DFT results

| formula | space group | measured | theory | result |
|---|---|---|---|---|
| CsIr₂Ge₂ | I4/mmm, #139 | - | r2SCAN | energy of formation -0.32 eV per atom |
| MnOF | P2₁/m, #11 | - | r2SCAN+rVV10 | net moment 0.00 μB per atom |
| ScMgAl | Cmmm, #65 | - | r2SCAN | bulk modulus 65 GPa |
| CuAu | Imma | CuAu (tetra-auricupride, P4/mmm): density = 15.03 g/cm³ | PBE | density 14.40 g/cm³; energy above competing phases -18 meV/atom; cohesive energy 3.33 eV/atom; states at Fermi level 0.27 per eV per atom |
| LaCo2B2 | I4/mmm | - | PBE | net moment 0.00 μB per atom |
| AcOBr | P4/nmm | - | r2SCAN+D4 | net moment 0.00 μB per atom |
| R-MnO₂ | - | density = 4.83 g/cm³ (ramsdellite, measured specific gravity); MnO2 (phase not stated): cohesive energy = 4.5 eV per atom | r2SCAN | density 4.88 g/cm³; energy above competing phases 9 meV/atom; cohesive energy 4.97 eV/atom |
| Ba₃La₂Cu₄O₁₀ | I4mm, #107 | - | PBEsol | calculated band gap 0.00 eV |